{"compound": "N on O's site in amorphous InGaZnO4", "system": "at an O site originally bonded to Zn at 1.91 Å, In at 2.16 Å, In at 2.16 Å, In at 2.29 Å, Fermi level at the conduction band minimum, against ½N2 and ½O2", "method": "HSE", "remark": "a learned potential made the glass; not checked against measurements, and a related check on crystals missed; one site in one model", "formation energy (charge +1) [eV]": 6.30, "formation energy (charge -1) [eV]": 3.95}
{"compound": "amorphous gallium-zinc oxide (1:2 Ga:Zn)", "system": "O atom (bonded to 2 Ga and 1 Zn at 1.88 to 2.03 Å), defect-free, quenched sample 2", "method": "r²SCAN with semicore states", "remark": "such values missed their lab check; a learned potential made the glass", "quadrupole coupling C_Q of ¹⁷O [MHz]": 5.78}